Simulation summary

Ta_Ge in CuAl2-type FeGe2 (1/16 substitution) was studied in r2SCAN+rVV10, where its substitution energy equals -0.12 eV.
Neutral V_Te (site 3 of 3) in Hf2NbS3Te3 (space group No. 156) (36-atom host supercell) was studied in rVV10, where its near-Fermi-level density of states (DOS, window half-width ≈ 0.4 eV) equals 0.525 states/eV per atom.
The (1 1 0) surface of Hf5Co4Zn (space group No. 123) (film thickness 8.9 Å) was studied in GGA-PBEsol, where its surface energy γ equals 1.84 J/m^2.
Within PBEsol+D3(BJ), an atomically thin sheet of CuAsO2 (space group No. 2) (number of layers: 1) (remark: doubtful: it includes the strain energy of another functional's geometry) is found to have an E_form of -0.61 eV per atom.
Within r²SCAN, Zr_La in La2Cu2O5 (space group No. 84) (1/8 substitution) is found to have a cell length c of 5.559 angstrom and a relative change in volume per atom of -1.874 %.
Within vdW-DF2, the (1 0 0) surface of Y3Fe2B2N3 (space group No. 139) (film thickness 5.1 Å) is found to have a vacuum work function of 3.74 eV.
LaRh2Si2N (space group No. 139) was studied in PET-OMat-S (machine-learned potential), where its E_form equals -1.18 eV per atom.
Within HSE06, Ta3NbCr3 (space group P-6m2) is found to have a volume per atom of 15.3 Å^3/atom.
Within r²SCAN, a neutral Se vacancy (next to 1 Cd, 1 Mg and 2 Zn) in MgCd2ZnSe4 (space group Pm) (32-atom cell) is found to have a calculated widest DOS gap near the Fermi level EF of 1.644 eV and a calculated gap between the highest occupied and lowest unoccupied levels of 1.644 eV.
SrAl2S4 (space group No. 97) was studied in GGA-PBEsol, where its elastic constant C44 equals 25.24 GPa, its Poisson's ratio from the Hill-averaged bulk and shear moduli equals 0.241, its longitudinal wave velocity of the polycrystalline aggregate equals 5.105 km s⁻¹, its S-wave velocity of the polycrystalline material equals 2.982 km s⁻¹ and its Debye temperature from elastic constants equals 347.4 K.
Fe_Cu in Hf4RhCu (space group No. 123) (1/4 substitution) was studied in SG4, where its near-Fermi-level density of states (DOS, window half-width ≈ 0.4 eV) equals 0.854 states/eV per atom.
The (0 1 0) surface of ordered Mg0.2Cd0.4Zn0.4S (space group No. 44) (film thickness 7.9 Å) was studied in r²SCAN, where its surface energy γ equals 0.52 J/m^2.